Crystal & Space group & System & Method & Remark & Result \\
\hline
Ir₄Zr₃HfSb₄ & P4̄3m & - & HSE06 hybrid DFT & - & calculated minimum direct band gap 2.03 eV \\
BeFe₂Te₄O₁₂ & I4̄2d & - & r²SCAN+U & - & calculated minimum direct band gap 3.09 eV \\
BaHgS2 & R-3m & - & HSE06 hybrid DFT & - & calculated minimum direct band gap 3.98 eV \\
Lu₂Pm₄O₉ & Cm & - & HSE06 hybrid DFT & 4f levels left out & calculated minimum direct band gap 5.33 eV \\
SrSiOTeSe & P2₁2₁2₁ & - & HSE06+D3 & - & calculated minimum direct band gap 2.98 eV; density 4.83 g cm⁻³ \\
AuScSe2 & R-3m & no spin & r²SCAN+rVV10 & - & calculated minimum direct band gap 1.25 eV \\
NbHS₂ & P6₃/mmc & - & HSE06 hybrid DFT & - & calculated minimum direct band gap 2.72 eV \\
MnSiO3 & P21/c & - & r²SCAN+U & - & calculated minimum direct band gap 3.30 eV \\